SmTl9Te6 (space group I4/m), v_Te^{0}, Wyckoff position 8h (0.17, 0.65, 0), in the Te-rich limit by r2SCAN+rVV10 -> ΔM_tot (excluding 4f moments) 0.0 μB
KHo(CO3)2 (space group C2/c), neutral Ho vacancy, Ho-rich by r2SCAN meta-GGA -> ΔM_tot (excluding 4f moments) 3 μB